Simulation summary

Within LDA, H_i^× in Ca2MnNi4As3 (No. 115) (30-atom host supercell) (remark: not the ground state) is found to have a D(E) averaged from about 0.4 eV below to about 0.4 eV above EF of 0.643 states/eV per atom, a spin polarization near the Fermi level of 3.05 %, a net spin magnetic moment per cell of 11.48 μ_B and a largest local spin magnetic moment μ_spin of 3.790 μ_B.
Au substituting for Cd (site 1 of 7) in Cd7HgSe7Te (P3m1) (1 in 21) was studied in HSE, where its calculated largest spacing between adjacent energy levels near the Fermi level equals 0.652 eV and its calculated E_gap (HOMO-LUMO) equals 0.000 eV.
Within optB88-vdW, B_Ga (site 1 of 3) in ordered Sc0.25In0.375Ga0.375N (No. 156) (substituted fraction x = 1/12) is found to have a calculated largest spacing between adjacent energy levels near the Fermi level of 0.445 eV and a calculated E_gap (HOMO-LUMO) of 0.445 eV.
A (010) slab of ordered In0.5Ga0.5P0.5Sb0.5 (No. 8) (film thickness 6.3 Å) was studied in HSE, where its ionization potential equals 5.3 eV.
Within EAM (force field), Ta2Ni3 (No. 129) (remark: doubtful: it relaxed to a cell whose proportions differ from the given one's by over 8%) is found to have an average volume per atom of 13 A^3/atom.
Tl2SeBr6 (No. 87) was studied in PET-OMat-S (machine-learned potential), where its formation energy equals -0.6 eV per atom.
A (10-10) slab of Sc2MnRh3 (No. 164) (film thickness 11.5 Å) was studied in r²SCAN, where its D(E) averaged from about 0.2 eV below to about 0.2 eV above EF equals 0.420 states/eV per atom, its spin polarization near the Fermi level equals -17.70 % and its largest local spin magnetic moment μ_spin equals 4.140 μ_B.
Within WC, ZrPt4HgAu3 (No. 42) (remark: doubtful: it includes the strain energy of another functional's geometry) is found to have a formation energy of -0.3 eV per atom.